Computed values

formula & symmetry & case & method & remark & result \\
\hline
Mn3CoSn4 & P4/mmm & - & r2SCAN & - & net spin moment 1.54 μB/atom \\
PtCu$_{5}$Al$_{6}$ & Cmmm & - & PBEsol & - & ΔE$_{f}$ -0.33 eV/atom \\
MnFe$_{4}$Co$_{2}$Pd & I4/mmm & - & HSEsol & - & calculated electronic band gap 0.00 eV \\
Pt$_{3}$Cu$_{4}$Sn & C2/m & - & HSE06 & - & calculated electronic band gap 0.00 eV \\
SiC$_{2}$N$_{4}$ & Pn$\bar{3}$m & - & PBEsol & - & optical transition energy (median) 5.927 eV \\
Y$_{3}$Pt & Cmcm & 6 GPa & r2SCAN & - & DOS near E$_{F}$ (about ±0.2 eV) 1.104 states/eV per atom \\
La$_{2}$MnO$_{4}$ & Fmmm & - & PBEsol & doubtful: it relaxed to a cell whose proportions differ from the given one's by over 8% & volume 13.2 Å^3/atom \\
TaCo5Al4 & P4/mmm & - & PET-OMat-S (machine-learned potential) & - & Hill shear modulus 98.00 GPa; VRH Young's modulus 249.5 GPa; elastic stiffness c11 282.5 GPa; elastic stiffness c12 129.5 GPa; elastic stiffness c13 136.7 GPa; elastic stiffness c33 277.1 GPa \\